DFT results

* 4H-SiC in P6<sub>3</sub>mc, No. 186, (0001) plane strained biaxially by -4.5%: PBEsol min. optical phonon freq. at Γ (imag. as negative) 185.4 cm-1, mean electronic dielectric constant ε<sub>∞</sub> 7.126 [expt.: unstrained SiC (4H, P63mc): electronic permittivity 6.78 (along c)]